We ran DFT-LDA on LiLa2AuO2Se2 (P-4m2) and found that its hole effective mass (harmonic mean over directions) is 0.442 m₀, its polycrystalline shear modulus in the Voigt-Reuss-Hill approximation is 36.34 GPa, its Hill Young's modulus EH is 94.99 GPa, its single-crystal elastic constant C11 is 159.0 GPa and its single-crystal elastic constant C12 is 55.76 GPa.